{"formula": "gaseous SnMe2(OMe)", "case": "name: methoxodimethyltin", "xc": "CCSD(T)//ωB97X-D3(BJ)", "remark": "not checked against measurements", "ionisation energy (vertical) [eV]": 7.44, "AIE [eV]": 6.52, "EA (vertical) [eV]": 1.35, "adiabatic electron affinity [eV]": 2.00, "vertical detachment energy of the anion [eV]": 2.53}
{"formula": "gaseous CClBrI2", "case": "name: bromochlorodiiodomethane", "xc": "B2GP-PLYP-D3(BJ)//ωB97X-D3(BJ)", "ionisation energy (vertical) [eV]": 9.19}
{"formula": "gaseous EtCpH", "case": "name: 1-ethylcyclopentadiene", "xc": "PBE0-D3(BJ)//ωB97X-D3(BJ)", "ionisation energy (vertical) [eV]": 7.92, "AIE [eV]": 7.67}
{"formula": "gaseous SiFBr2", "case": "name: dibromofluorosilyl radical", "xc": "PBE0-D3(BJ)//ωB97X-D3(BJ)", "remark": "not checked against measurements", "ionisation energy (vertical) [eV]": 9.19, "EA (vertical) [eV]": 1.92, "adiabatic electron affinity [eV]": 2.85, "vertical detachment energy of the anion [eV]": 3.61}
{"formula": "gaseous AgS", "case": "name: silver monosulfide", "xc": "ωB97M-V//ωB97X-D3(BJ)", "remark": "not checked against measurements", "ionisation energy (vertical) [eV]": 8.39, "AIE [eV]": 8.34, "EA (vertical) [eV]": 1.79, "adiabatic electron affinity [eV]": 1.79, "vertical detachment energy of the anion [eV]": 1.81}
{"formula": "gaseous B(OMe)3", "case": "name: trimethoxyborane", "xc": "ωB97M-V//ωB97X-D3(BJ)", "remark": "not checked against measurements", "ionisation energy (vertical) [eV]": 10.50, "AIE [eV]": 10.01}
{"formula": "gaseous Hf(NEt2)", "case": "name: (diethylamido)hafnium", "xc": "CCSD(T)//ωB97X-D3(BJ)", "remark": "not checked against measurements; spin-contaminated", "ionisation energy (vertical) [eV]": 5.91, "AIE [eV]": 5.82}
{"formula": "gaseous hfac", "case": "name: the neutral radical of the hexafluoroacetylacetonato ligand", "xc": "ωB97M-V//ωB97X-D3(BJ)", "remark": "not checked against measurements", "ionisation energy (vertical) [eV]": 11.29, "EA (vertical) [eV]": 3.68, "vertical detachment energy of the anion [eV]": 4.32}
{"formula": "gaseous W(C2H4)(CO)4", "case": "name: tetracarbonyl(ethylene)tungsten", "xc": "ωB97M-V//ωB97X-D3(BJ)", "remark": "not checked against measurements", "ionisation energy (vertical) [eV]": 7.75, "AIE [eV]": 7.54, "EA (vertical) [eV]": 1.03, "adiabatic electron affinity [eV]": 1.60, "vertical detachment energy of the anion [eV]": 2.22}
{"formula": "gaseous Ru(C2Me2)(CO)4", "case": "name: (2-butyne)tetracarbonylruthenium", "xc": "B2GP-PLYP-D3(BJ)//ωB97X-D3(BJ)", "remark": "not checked against measurements", "ionisation energy (vertical) [eV]": 8.28, "AIE [eV]": 7.37, "adiabatic EA (anion relaxes to weakly associated fragments) [eV]": 0.99, "vertical detachment energy of the anion (weakly bound fragments) [eV]": 2.57}
{"formula": "gaseous SbCl2", "case": "name: antimony dichloride", "xc": "CCSD(T)//ωB97X-D3(BJ)", "remark": "not checked against measurements", "ionisation energy (vertical) [eV]": 8.33, "AIE [eV]": 8.28, "EA (vertical) [eV]": 1.65}
{"formula": "gaseous SnH(NH2)2", "case": "name: diamidohydridotin", "xc": "B2GP-PLYP-D3(BJ)//ωB97X-D3(BJ)", "remark": "not checked against measurements", "ionisation energy (vertical) [eV]": 7.43, "AIE [eV]": 6.60, "EA (vertical) [eV]": 1.11, "adiabatic electron affinity [eV]": 1.85, "vertical detachment energy of the anion [eV]": 2.61}
{"formula": "gaseous AcOtBu", "case": "name: tert-butyl acetate", "xc": "ωB97M-V//ωB97X-D3(BJ)", "ionisation energy (vertical) [eV]": 9.92, "AIE [eV]": 9.52}
{"formula": "gaseous SiH2(NiPr2)", "case": "name: (diisopropylamido)dihydridosilicon", "xc": "B2GP-PLYP-D3(BJ)//ωB97X-D3(BJ)", "remark": "not checked against measurements", "ionisation energy (vertical) [eV]": 6.65, "AIE [eV]": 5.90, "EA (vertical) [eV]": 0.21, "adiabatic electron affinity [eV]": 0.97, "vertical detachment energy of the anion [eV]": 1.75}
{"formula": "gaseous GaHCl2", "case": "name: dichlorohydridogallium", "xc": "r²SCAN-D4//ωB97X-D3(BJ)", "remark": "this method's mean absolute error is over its lab check's limit", "ionisation energy (vertical) [eV]": 11.16}
{"formula": "gaseous SiH(NMe2)3", "case": "name: tris(dimethylamino)silane (3DMAS)", "xc": "ωB97M-V//ωB97X-D3(BJ)", "remark": "not checked against measurements", "ionisation energy (vertical) [eV]": 7.79, "AIE [eV]": 7.43}
{"formula": "gaseous NbFCl4", "case": "name: tetrachlorofluoroniobium", "xc": "ωB97M-V//ωB97X-D3(BJ)", "remark": "not checked against measurements", "ionisation energy (vertical) [eV]": 11.48, "AIE [eV]": 10.41, "EA (vertical) [eV]": 2.63, "adiabatic electron affinity [eV]": 3.39, "vertical detachment energy of the anion [eV]": 3.69}
{"formula": "gaseous Ge(NHMe)(NEtMe)", "case": "name: (ethylmethylamido)(methylamido)germanium", "xc": "B2GP-PLYP-D3(BJ)//ωB97X-D3(BJ)", "remark": "not checked against measurements", "ionisation energy (vertical) [eV]": 7.90, "AIE [eV]": 7.47}
{"formula": "gaseous Me2SO", "case": "name: dimethyl sulfoxide", "xc": "CCSD(T)//ωB97X-D3(BJ)", "ionisation energy (vertical) [eV]": 9.12, "AIE [eV]": 8.83}
{"formula": "gaseous Ru(acac)(CO)2", "case": "name: (acetylacetonato)dicarbonylruthenium", "xc": "PBE0-D3(BJ)//ωB97X-D3(BJ)", "remark": "not checked against measurements", "ionisation energy (vertical) [eV]": 8.20, "AIE [eV]": 7.55, "EA (vertical) [eV]": 1.65, "adiabatic electron affinity [eV]": 1.83, "vertical detachment energy of the anion [eV]": 2.00}
{"formula": "gaseous AlMe2(NMe2)", "case": "name: (dimethylamido)dimethylaluminium", "xc": "PBE0-D3(BJ)//ωB97X-D3(BJ)", "ionisation energy (vertical) [eV]": 8.00}
{"formula": "gaseous NbMe2", "case": "name: dimethylniobium", "xc": "CCSD(T)//ωB97X-D3(BJ)", "remark": "not checked against measurements", "ionisation energy (vertical) [eV]": 6.92, "AIE [eV]": 6.69}
{"formula": "gaseous FCO", "case": "name: fluoroformyl radical", "xc": "ωB97M-V//ωB97X-D3(BJ)", "remark": "not checked against measurements", "ionisation energy (vertical) [eV]": 11.25, "EA (vertical) [eV]": 1.36, "adiabatic electron affinity (anion optimises to a greatly stretched structure) [eV]": 2.39, "vertical electron detachment energy of the strongly stretched anion [eV]": 3.70}
{"formula": "gaseous AlMe(OSiMe3)", "case": "name: methyl(trimethylsiloxo)aluminium", "xc": "B2GP-PLYP-D3(BJ)//ωB97X-D3(BJ)", "remark": "not checked against measurements", "ionisation energy (vertical) [eV]": 7.15, "adiabatic IE with rearrangement upon ionization [eV]": 6.21, "EA (vertical) [eV]": 0.74, "adiabatic electron affinity [eV]": 1.07, "vertical detachment energy of the anion [eV]": 1.42}